First-principles data

When Mg₂ZnO₃ (space group Pmmm) is calculated with PBEsol, the E_form is -2.35 eV atom⁻¹.
We ran HSE06 on TiNb₂Sb (space group Ama2) (remark: doubtful: it includes the strain energy of another functional's geometry) and found that its E_form is -0.42 eV atom⁻¹.
When Ba₃SiO (space group Imma) is calculated with WC, the E_form is -1.44 eV atom⁻¹.
We ran LDA on LiBeSb (space group F4̄3m) and found that its E_form is -0.19 eV atom⁻¹.
We ran LDA on Zr₈Ni₃Ge (space group P422) (remark: doubtful: it includes the strain energy of another functional's geometry) and found that its E_form is -0.41 eV atom⁻¹.
When Cd₆SSeTe₄ (space group P3m1) is calculated with PET-MAD-S 1.6 (machine-learned potential), the E_form is -0.62 eV atom⁻¹.
We ran r2SCAN on RbSbTe₂ (space group R3̄m) and found that its E_form is -0.61 eV atom⁻¹.
We ran r2SCAN+SOC on TaW₂Mo₅ (space group I4/mmm) and found that its E_form is -0.07 eV atom⁻¹.
When CaPt2GaSi (space group I4mm) is calculated with r2SCAN, the E_form is -0.94 eV atom⁻¹.
We ran r2SCAN+D3(BJ)-ATM on CdPt₅Sb (space group P4/mmm) and found that its E_form is -0.32 eV atom⁻¹.
When IrCu₂Al₄ (space group Cmmm) is calculated with r2SCAN, the E_form is -0.54 eV atom⁻¹.
When TaWNb (space group Amm2) is calculated with SevenNet-0 (machine-learned potential), the E_form is -0.14 eV atom⁻¹.
When VWTiRu (space group F4̄3m) is calculated with PET-OMAD-S (machine-learned potential), the E_form is -0.12 eV atom⁻¹.
When Ga₄AlPN₃Sb (space group Cm) is calculated with PET-MAD-S 1.6 (machine-learned potential), the E_form is -0.31 eV atom⁻¹.
We ran MACE-MPA-0 (machine-learned potential) on Y₄HfZrZn₆ (space group C2/m) and found that its E_form is -0.28 eV atom⁻¹.
When Be₄ZnCdSe₆ (space group P1) is calculated with OFR2, the E_form is -0.79 eV atom⁻¹.